Computed values

Calculations on an isolated slab with 4 metal-atom layers built from bulk ferroelectric Pca21 HfO2 in the (100) orientation (polar axis c, with 2 H2O taken up on each face per 25 Å² cell) with HSE06 on r2SCAN+rVV10 geometries (remark: not checked against measurements) yield an E_rel w.r.t. monoclinic P21/c bulk and H2O(g) at 0 K of 85.5 meV per cation and an energy of the uncleaved crystal above the bulk monoclinic phase (space group P21/c) of 72.4 meV per cation.

Calculations on an isolated slab with 2 metal-atom layers built from bulk ferroelectric Pca21 Hf0.5Zr0.5O2 in the (010) orientation (polar axis c, Hf and Zr in alternate planes, with 2 H2O taken up on each face per 27 Å² cell) with r2SCAN+rVV10 (remark: not checked against measurements) yield an E_rel w.r.t. monoclinic P21/c bulk and H2O(g) at 0 K of -39.5 meV per cation and an energy of the uncleaved crystal above the bulk monoclinic phase (space group P21/c) of 38.7 meV per cation.

With LDA on r2SCAN+rVV10 geometries, we obtain for a freestanding (100)-oriented antipolar Pbca ZrO2 thin film with a thickness of 6 cation layers (indexed on a 10.1 × 5.3 × 5.1 Å cell, with 3 H2O taken up on each face per 27 Å² cell) (remark: not checked against measurements) an E_rel w.r.t. monoclinic P21/c bulk and H2O(g) at 0 K of -251.6 meV per cation and an energy of the uncleaved crystal above the bulk monoclinic phase (space group P21/c) of 26.4 meV per cation.